First-principles data

Cu2CdGeS3Se (space group Cm, no. 8) by HSEsol => theoretical band gap Eg 1.49 eV
RuPd2NiSi4 (space group Pm, no. 6), +1% uniaxial strain along [010] by r2SCAN meta-GGA => longest Ru–neighbour distance in the first coordination sphere 2.508 Å, mean lateral strain ε_lat -0.308 %
Ti2CoAl5 (space group P4/mmm, no. 123), at 1.5 GPa by DFT (PBEsol) => change in cell volume -1.173 %
NaSrTiBiO6 (space group F-43m, no. 216) by DD-r2SCANH => theoretical band gap Eg 3.02 eV
LaPS (space group Pnma, no. 62) by DFT (PBEsol) (remark: doubtful: the gap is so narrow that the bands may be inverted) => hole effective mass mh* harmonically averaged over directions 2.060 m₀
TiCu3Al2 (space group P6_3/mmc, no. 194) by HSE06 hybrid DFT => V/N 13.7 Å³ per atom
Ti3RuZn2 (space group P4/mmm) by DFT-LDA => electronic density of states near the Fermi level (within about 0.4 eV) 0.657 states/eV per atom
ScCo2TaO6 (space group R3, no. 146) by DFT (PBEsol) (remark: doubtful: the cells may be in different spin or electronic states, so their differences needn't come from the stated change) => C44 78.46 GPa, highest spin magnetic moment among all atomic sites 2.059 Bohr magnetons
NbMo3Se7Te (space group P3m1, no. 156) by GFN1-xTB (tight binding) => electronic density of states near the Fermi level (within about 0.4 eV) 0.378 states/eV per atom
TaSi2 (space group Pnma, no. 62), on the lattice of MoSi2 by MS0 => reflectivity at 589 nm 37.28 %, index of refraction at 589 nm 3.297, extinction coefficient k at 589 nm 1.600, index of refraction at 193 nm 2.511, extinction coefficient k at 193 nm 3.486 [experiment: unstrained TaSi2 (P6222): refractive index 3.607]
Mn3N2 (space group I4/mmm, no. 139) by DFT-LDA (remark: not the ground state) => magnetic moment 1.24 μ_B/atom
TaMo2W3Al2 (space group C2, no. 5), -1% biaxial strain in the (001) plane by r2SCAN+rVV10 => electronic density of states near the Fermi level (within about 0.2 eV) 0.290 states/eV per atom